First-principles data

crystal; case; functional; remark; Ga 2p BE shift vs. mean Ga BE of the defect-free film [eV]
low-density amorphous InGaZnO4 (4.75 g/cm³); "Ga atom (with a share of the trapped electrons; neighbours O at 1.89, 1.93 and 1.94 Å; nearest metal Zn at 2.82 Å; 1.9 Å from the defect) at an O vacancy (charge 0; the missing O was bonded to 2 In, 1 Ga and 1 Zn; nearest metals Zn at 1.8 Å, Ga at 1.9 Å, In at 2.6 Å, In at 2.6 Å and Ga at 3.3 Å)"; LAK ΔSCF on r2SCAN geometries; "not checked against measurements; a learned potential made the glass"; -0.92